Within Boltzmann equation in r2SCAN+U, Zr3Ni34O40 [I4/mmm] (remark: without scattering by spins) is found to have a mean phonon thermal conductivity κ_ph at room temperature calculated using r2SCAN with a Hubbard U correction of 12.9 W m⁻¹ K⁻¹.

Within Meep, on r2SCAN, InTi3O [Pm-3m] is found to have an ER of the wire-grid polarizer (WGP) at 248 nm of 28.8 dB and a TM transmittance of the wire-grid polarizer at 248 nm of 45 %.

Pd3Ta2Se8 [Pbam] was studied in r2SCAN, where its maximum directional lattice thermal conductivity at room temperature from the Boltzmann transport equation with r2SCAN equals 20.13 W m⁻¹ K⁻¹.

MgAg2GeSe4 [I-4] was studied in perturbation theory (r2SCAN), where its electronic relative permittivity ε_el provided to AMSET equals 7.1.

Within perturbation theory (r2SCAN), SnMg2SiAs4 [I-4] is found to have an electronic relative permittivity ε_el provided to AMSET of 9.2.

AlICl2 [C2/m] was studied in HSE06, where its calculated bandgap equals 4.81 eV.

Within time-dependent r2SCAN, NbO5As [P4/nmm] is found to have an energy loss at the strongest EEL peak by time-dependent density functional theory of 25.6 eV.

Within r2SCAN, AlFe6Ge [P4/mmm] is found to have a maximum magnetic moment on an individual atom of 2.65 μB, a volume magnetization μ_0M of 1.77 T, an abs(P(E_F)) of 26 % and an energy gain of the FM state over the most stable alternative spin configuration of 114 meV per magnetic atom.